Computed values

PBEsol gives Au3TaSe3S (R3m, No. 160) an electron effective mass of 0.18 m₀.

r²SCAN+D3(BJ) predicts that a freestanding sheet of TiTe (titanium monotelluride) (P4/nmm, No. 129) (1-layer) has a DOS within ~0.2 eV of E_F of 0.794 states/eV per atom.